Calculated properties

When a surface O atom (bonded to O and 2 Hf; level with the adsorbate-free surface's top heavy atom; one of 2 alike) beside reacted F2 (split into 2 × F (on Hf)) on pristine (001) facet of m-HfO$_{2}$ (surface concentration Γ = 0.95 nm⁻²) is calculated with r2SCAN on r2SCAN+rVV10 geometries (remark: the surface is metastable, as it has a lower form; other products may be lower; less sure, as electrons probably drifted into a level that the hole pulls down), the Bader charge on O in the core-hole state, including the charge of the hole is -0.39 e.